First-principles data

According to DFT-r2SCAN, an ordered Hf0.5Zr0.5O2(100) slab in #14 (outermost layer O, subsurface Zr and, on the other side, outermost layer O, subsurface Hf) has an average surface energy of the two slab faces of 1.57 J/m2, an E_SS − E_V (filled surface states) of 0.21 eV and a mean surface stress (f_xx + f_yy)/2 (tension positive) of 0.4 N/m.
At the r²SCAN+rVV10 level, a Fe1 Sb2 Tb6(0001) slab in #189 (outermost layer Tb3Fe, subsurface Tb3Sb2 and, on the other side, outermost layer Tb3Sb2, subsurface Tb3Fe) shows an average surface energy of the two slab faces of 1.32 J/m2 and a mean surface stress (f_xx + f_yy)/2 (tension positive) of 1.3 N/m.
At the DFT-r2SCAN level, a Ni1 Sc6 Te2(11-20) slab in #189 (outermost layer Sc, subsurface 2 Sc and, on the other side, outermost layer Sc, subsurface 2 Sc and NiTe2) shows an average surface energy of the two slab faces of 1.03 J/m2 and a mean surface stress (f_xx + f_yy)/2 (tension positive) of 0.1 N/m.
At the DFT-r2SCAN level, the (001) surface of BaSm2PtO5 in P4/mbm (ending in half a plane of O over Sm2O and, on the other side, ending in half a plane of O over BaPt) shows an average surface energy of the two slab faces of 1.54 J/m2, a bulk CBM minus lowest unoccupied surface-state energy of 1.68 eV and a mean surface stress (f_xx + f_yy)/2 (tension positive) of -0.1 N/m.
At the DFT-r2SCAN level, an Al1 Ga1 Sn2 Sr3(101) slab in #44 (outermost layer Sr, subsurface Sn, Sr, Sn, Sr and Ga and, on the other side, outermost layer Al, subsurface Ga) shows an average surface energy of the two slab faces of 0.83 J/m2 and a mean surface stress (f_xx + f_yy)/2 (tension positive) of 0.7 N/m.
According to DFT-r2SCAN, a Cr1 O6 Sr1 Te1(0001) slab in #149 (outermost layer half a plane of Sr, subsurface 3 O) has an average surface energy of the two slab faces of 0.90 J/m2, an E_SS − E_V (filled surface states) of 0.16 eV and a mean surface stress (f_xx + f_yy)/2 (tension positive) of -1.2 N/m.
At the DFT-r2SCAN level, a C15 SrIr2(311) slab (outermost layer Ir, subsurface Sr and, on the other side, outermost layer Sr, subsurface 3 Ir) shows an average surface energy of the two slab faces of 1.49 J/m2 and a mean surface stress (f_xx + f_yy)/2 (tension positive) of 1.4 N/m.
At the DFT-r2SCAN level, an Ag3 Au1 Ca2(001) slab in #8 (outermost layer Ag, subsurface CaAg and, on the other side, outermost layer Ag, subsurface CaAu) shows an average surface energy of the two slab faces of 0.77 J/m2 and a mean surface stress (f_xx + f_yy)/2 (tension positive) of 0.4 N/m.
As measured, V (bcc, Im-3m) has a mean surface energy of 2.5 J/m². At the DFT-r2SCAN level, the (010) surface of V in Pmma (ending in V over V) shows an average surface energy of the two slab faces of 2.67 J/m2 and a mean surface stress (f_xx + f_yy)/2 (tension positive) of 2.2 N/m.
According to DFT-r2SCAN, an antiperovskite Sc3SnC(110) slab (outermost layer ScSnC, subsurface 2 Sc and, on the other side, outermost layer 2 Sc, subsurface ScSnC) has an average surface energy of the two slab faces of 1.98 J/m2 and a mean surface stress (f_xx + f_yy)/2 (tension positive) of 1.4 N/m.
At the DFT-r2SCAN level, the (10-10) surface of SrRh6SiAs3 in P-6m2 (ending in half a plane of As over Rh) shows an average surface energy of the two slab faces of 1.33 J/m2 and a mean surface stress (f_xx + f_yy)/2 (tension positive) of 1.6 N/m.
At the DFT-r2SCAN level, a La6 Mg23 Sb1(110) slab in #225 (outermost layer La2Mg11Sb, subsurface 2 Mg and, on the other side, outermost layer 2 Mg, subsurface 2 La) shows an average surface energy of the two slab faces of 0.90 J/m2 and a mean surface stress (f_xx + f_yy)/2 (tension positive) of 0.4 N/m.
At the DFT-r2SCAN level, a C1 N1 Sc4(20-1) slab in #10 (outermost layer Sc, subsurface Sc, N and Sc and, on the other side, outermost layer Sc, subsurface Sc, C and Sc) shows an average surface energy of the two slab faces of 1.80 J/m2 and a mean surface stress (f_xx + f_yy)/2 (tension positive) of 0.8 N/m.
According to r²SCAN+U, a Mg3 O4 V1(010) slab in #65 (outermost layer Mg2O2, subsurface MgVO2 and, on the other side, outermost layer MgVO2, subsurface Mg2O2) has an average surface energy of the two slab faces of 1.15 J/m2, a bulk CBM minus lowest unoccupied surface-state energy of 1.44 eV and a mean surface stress (f_xx + f_yy)/2 (tension positive) of 3.1 N/m.
According to DFT-r2SCAN, an A15 triniobium germanide(100) slab (outermost layer Nb, subsurface Nb2Ge and, on the other side, outermost layer Nb2Ge, subsurface Nb) has an average surface energy of the two slab faces of 2.18 J/m2 and a mean surface stress (f_xx + f_yy)/2 (tension positive) of 2.8 N/m.
At the DFT-r2SCAN level, a Ge2 Mg1 Sr1 Zn1(103) slab in #119 (outermost layer Mg, subsurface Ge and, on the other side, outermost layer Zn, subsurface Ge) shows an average surface energy of the two slab faces of 0.56 J/m2 and a mean surface stress (f_xx + f_yy)/2 (tension positive) of 1.4 N/m.
At the DFT-r2SCAN level, the (010) surface of SrPdIn4 in Cmcm (ending in In over Sr and, on the other side, ending in 2 In over In) shows an average surface energy of the two slab faces of 0.76 J/m2 and a mean surface stress (f_xx + f_yy)/2 (tension positive) of 0.2 N/m.
According to DFT-r2SCAN, a Co2 Gd1 Ge2(001) slab in #139 (outermost layer Ge, subsurface 2 Co and, on the other side, outermost layer Gd, subsurface Ge) has an average surface energy of the two slab faces of 1.44 J/m2 and a mean surface stress (f_xx + f_yy)/2 (tension positive) of 0.1 N/m.
At the DFT-r2SCAN level, a Ba1 O16 V8(011) slab in #2 (outermost layer Ba, subsurface 2 O and, on the other side, outermost layer 2 O, subsurface 2 V) shows an average surface energy of the two slab faces of 0.88 J/m2 and a mean surface stress (f_xx + f_yy)/2 (tension positive) of -0.8 N/m.
According to DFT-r2SCAN, the (210) surface of Sr3NF3 in Pm-3m (ending in SrF2 over Sr2NF and, on the other side, ending in Sr2NF over SrF2) has an average surface energy of the two slab faces of 0.70 J/m2, an E_SS − E_V (filled surface states) of 0.15 eV, a bulk CBM minus lowest unoccupied surface-state energy of 0.56 eV and a mean surface stress (f_xx + f_yy)/2 (tension positive) of 0.5 N/m.
According to DFT-r2SCAN, a Ba5 Mo1 O15 Ti4(010) slab in #65 (outermost layer half a plane of O, subsurface BaTiO, 2 O, BaTiO, 2 O and BaMoO) has an average surface energy of the two slab faces of 1.22 J/m2 and a mean surface stress (f_xx + f_yy)/2 (tension positive) of -0.6 N/m.
According to DFT-r2SCAN, the (100) surface of La4NiSn8 in Pmm2 (ending in La2NiSn4 over La2Sn4 and, on the other side, ending in La2Sn4 over La2NiSn4) has an average surface energy of the two slab faces of 0.87 J/m2 and a mean surface stress (f_xx + f_yy)/2 (tension positive) of 0.9 N/m.
At the DFT-r2SCAN level, the (001) facet of yttrium nickel borocarbide (YNi2B2C) in #139 (outermost layer YC, subsurface B and, on the other side, outermost layer B, subsurface 2 Ni) shows an average surface energy of the two slab faces of 2.03 J/m2 and a mean surface stress (f_xx + f_yy)/2 (tension positive) of 0.9 N/m.
According to DFT-r2SCAN, the (001) facet of calcium molybdenum oxide (CaMoO4) in #12 (outermost layer O, subsurface Mo and, on the other side, outermost layer 2 O, subsurface Ca) has an average surface energy of the two slab faces of 0.38 J/m2, an E_SS − E_V (filled surface states) of 0.37 eV and a mean surface stress (f_xx + f_yy)/2 (tension positive) of 0.5 N/m.
According to DFT-r2SCAN, the (001) surface of L10 MnGa in P4/mmm (ending in Ga over Mn and, on the other side, ending in Mn over Ga) has an average surface energy of the two slab faces of 1.84 J/m2 and a mean surface stress (f_xx + f_yy)/2 (tension positive) of 0.0 N/m.
At the r²SCAN+U level, a brownmillerite Ca2FeGaO5(010) slab (outermost layer half a plane of O, subsurface Fe and, on the other side, outermost layer half a plane of O, subsurface Ca) shows an average surface energy of the two slab faces of 1.71 J/m2, an E_SS − E_V (filled surface states) of 0.34 eV, a bulk CBM minus lowest unoccupied surface-state energy of 1.34 eV and a mean surface stress (f_xx + f_yy)/2 (tension positive) of 1.0 N/m.
At the DFT-r2SCAN level, a Cu1 In1 Lu1(0001) slab in #189 (outermost layer Lu3Cu, subsurface Cu2In3 and, on the other side, outermost layer Cu2In3, subsurface Lu3Cu) shows an average surface energy of the two slab faces of 1.40 J/m2 and a mean surface stress (f_xx + f_yy)/2 (tension positive) of 1.4 N/m.
At the r²SCAN+rVV10 level, the (0001) facet of niobium(IV) selenide (NbSe2) in #194 (outermost layer Se, subsurface Nb) shows an average surface energy of the two slab faces of 0.21 J/m2, a cleavage energy E_cl of 26.8 meV/Å^2 and a mean surface stress (f_xx + f_yy)/2 (tension positive) of 0.1 N/m.
According to DFT-r2SCAN, the (101) surface of BiFeO4 in I41md (ending in Bi over O and Fe and, on the other side, ending in O over BiO2, O and Fe) has an average surface energy of the two slab faces of 0.87 J/m2 and a mean surface stress (f_xx + f_yy)/2 (tension positive) of 1.9 N/m.
At the DFT-r2SCAN level, the (001) surface of Zn2SnSiP4 in I-4 (ending in half a plane of P over ZnSi and, on the other side, ending in half a plane of P over ZnSn) shows an average surface energy of the two slab faces of 1.06 J/m2, an E_SS − E_V (filled surface states) of 0.20 eV, a bulk CBM minus lowest unoccupied surface-state energy of 0.51 eV and a mean surface stress (f_xx + f_yy)/2 (tension positive) of 1.2 N/m.
At the DFT-r2SCAN level, the (101) surface of Ag6CrSiO8 in I41/amd (ending in O over 2 O and, on the other side, ending in O over 2 Ag and 2 O) shows an average surface energy of the two slab faces of 0.55 J/m2 and a mean surface stress (f_xx + f_yy)/2 (tension positive) of 1.1 N/m.
At the DFT-r2SCAN level, the (111) surface of ScRuPdGa in F-43m (ending in half a plane of Pd over Ga and, on the other side, ending in half a plane of Pd over Sc) shows an average surface energy of the two slab faces of 1.99 J/m2 and a mean surface stress (f_xx + f_yy)/2 (tension positive) of 2.3 N/m.